DFT results

Crystal & Space group & Functional & Result \\
\hline
KNd(NH$_{2}$)$_{4}$ & No. 15 & r2SCAN meta-GGA & shortest N–H distance 1.02 angstrom; shortest Nd–N distance 2.45 angstrom; shortest K–N distance 2.89 angstrom \\
Sr$_{2}$HfPd$_{3}$Sb$_{4}$ & No. 115 & r2SCAN meta-GGA & shortest Pd–Sb distance 2.69 angstrom; shortest Hf–Sb distance 2.82 angstrom; shortest Sr–Pd distance 3.46 angstrom \\
C$_{14}$H$_{17}$N$_{5}$OS$_{2}$Zn & No. 2 & r2SCAN+rVV10 & shortest C–H distance 1.08 angstrom; shortest C–N distance 1.18 angstrom; shortest C–O distance 1.42 angstrom; shortest C–S distance 1.61 angstrom; shortest Zn–N distance 1.93 angstrom \\
Cd3Zn3(BO3)4 & R3 & r2SCAN meta-GGA & shortest B–O distance 1.38 angstrom; shortest Zn–O distance 1.93 angstrom; shortest Cd–O distance 2.17 angstrom \\
CaLa$_{2}$Ni$_{2}$Pt$_{7}$ & No. 166 & r2SCAN meta-GGA & shortest Ni–Pt distance 2.53 angstrom; NN Pt–Pt separation 2.70 angstrom; shortest La–Pt distance 3.12 angstrom; shortest Ca–Ni distance 3.13 angstrom \\
Ba$_{4}$Mn$_{3}$PuO$_{12}$ & No. 12 & r2SCAN+U & shortest Mn–O distance 1.87 angstrom; shortest Pu–O distance 2.18 angstrom; shortest Ba–O distance 2.78 angstrom \\
SrScSi$_{4}$N$_{7}$ & No. 186 & r2SCAN meta-GGA & shortest Si–N distance 1.70 angstrom; shortest Sc–N distance 2.20 angstrom; shortest Sr–N distance 2.91 angstrom \\
SrCeF6 & Fm-3m & r2SCAN meta-GGA & shortest Ce–F distance 2.17 angstrom; shortest Sr–F distance 2.42 angstrom \\
TiPt6Sb & P4/mmm & r2SCAN meta-GGA & NN Pt–Pt separation 2.75 angstrom; shortest Ti–Pt distance 2.75 angstrom; shortest Pt–Sb distance 2.81 angstrom \\
BaZn$_{9}$Al$_{2}$ & No. 141 & r2SCAN meta-GGA & shortest Zn–Al distance 2.64 angstrom; shortest Ba–Zn distance 3.38 angstrom \\
NaTlPb2Se4 & P2/m & r2SCAN+rVV10 & shortest Tl–Se distance 2.88 angstrom; shortest Na–Se distance 2.89 angstrom; shortest Pb–Se distance 3.00 angstrom \\
Ho$_{2}$NiSn$_{6}$ & No. 65 & r2SCAN meta-GGA & shortest Ni–Sn distance 2.67 angstrom; NN Sn–Sn separation 2.93 angstrom; shortest Ho–Sn distance 3.15 angstrom \\
CeCr$_{3}$(BO$_{3}$)$_{4}$ & No. 155 & r2SCAN+U & shortest B–O distance 1.36 angstrom; shortest Cr–O distance 1.95 angstrom; shortest Ce–O distance 2.42 angstrom \\
C$_{16}$H$_{16}$O$_{14}$U & No. 2 & r2SCAN+rVV10 & shortest H–O distance 0.97 angstrom; shortest H–C distance 1.08 angstrom; shortest C–O distance 1.24 angstrom; NN C–C separation 1.38 angstrom; shortest U–O distance 1.79 angstrom \\
PdCr$_{2}$S$_{4}$ & No. 227 & r2SCAN meta-GGA & shortest Pd–S distance 2.35 angstrom; shortest Cr–S distance 2.39 angstrom \\
KAsH & No. 12 & r2SCAN meta-GGA & shortest As–H distance 1.54 angstrom; shortest K–H distance 2.77 angstrom \\
BaCa$_{2}$YAu$_{4}$ & No. 166 & r2SCAN meta-GGA & shortest Y–Au distance 2.94 angstrom; shortest Ca–Au distance 3.04 angstrom; shortest Ba–Au distance 3.40 angstrom \\
Sr6Zn2In & Immm & r2SCAN meta-GGA & NN Zn–Zn separation 2.55 angstrom; shortest Sr–Zn distance 3.30 angstrom; shortest Sr–In distance 3.55 angstrom \\
La$_{2}$Zn$_{2}$Ga & No. 12 & r2SCAN meta-GGA & shortest Zn–Ga distance 2.59 angstrom; NN Zn–Zn separation 2.60 angstrom; NN La–La separation 3.15 angstrom; shortest La–Zn distance 3.18 angstrom \\
CrMnAlB2 & Amm2 & r2SCAN meta-GGA & NN B–B separation 1.75 angstrom; shortest Cr–B distance 2.16 angstrom; shortest Mn–B distance 2.17 angstrom; shortest Al–B distance 2.24 angstrom \\
ThNa$_2$Br$_6$ & Pnnm & r2SCAN+rVV10 & shortest Th–Br distance 2.84 angstrom; shortest Na–Br distance 2.91 angstrom \\
YNiAl$_{4}$ & No. 51 & r2SCAN meta-GGA & shortest Ni–Al distance 2.30 angstrom; shortest Y–Ni distance 2.95 angstrom \\
CrMoN$_{2}$ & No. 194 & r2SCAN meta-GGA & shortest Cr–N distance 2.11 angstrom; shortest Mo–N distance 2.15 angstrom \\
K$_{2}$SmYS$_{4}$ & No. 10 & r2SCAN+rVV10 & shortest Y–S distance 2.77 angstrom; shortest Sm–S distance 2.81 angstrom; shortest K–S distance 3.16 angstrom \\
Pd$_{2}$Au$_{5}$Zn$_{5}$ & No. 12 & r2SCAN meta-GGA & shortest Pd–Zn distance 2.55 angstrom; shortest Au–Zn distance 2.62 angstrom \\
Ca$_{4}$AgAu$_{5}$ & No. 123 & r2SCAN meta-GGA & NN Au–Au separation 2.87 angstrom; shortest Ag–Au distance 2.93 angstrom; shortest Ca–Au distance 3.05 angstrom \\
ScCoP & Pnma & r2SCAN meta-GGA & shortest Co–P distance 2.29 angstrom; shortest Sc–P distance 2.67 angstrom \\
Hf$_{2}$ZrZn$_{6}$ & No. 191 & r2SCAN meta-GGA & NN Zn–Zn separation 2.45 angstrom; shortest Hf–Zn distance 2.93 angstrom; shortest Zr–Zn distance 2.93 angstrom \\
CsRb2Pb2Br7 & C2/m & r2SCAN+rVV10 & shortest Pb–Br distance 2.91 angstrom; shortest Rb–Br distance 3.33 angstrom; shortest Cs–Br distance 4.01 angstrom \\
Pb$_{2}$Cu$_{2}$Cl$_{7}$ & No. 12 & r2SCAN+U+rVV10 & shortest Cu–Cl distance 2.25 angstrom; shortest Pb–Cl distance 2.84 angstrom \\
Tl$_{6}$CdI$_{2}$Br$_{6}$ & No. 225 & r2SCAN+rVV10 & shortest Cd–Br distance 2.82 angstrom; shortest Tl–I distance 3.34 angstrom \\
Li$_{3}$Pb$_{2}$PaS$_{6}$ & No. 12 & r2SCAN meta-GGA & shortest Li–S distance 2.55 angstrom; shortest Pa–S distance 2.66 angstrom; shortest Pb–S distance 2.94 angstrom \\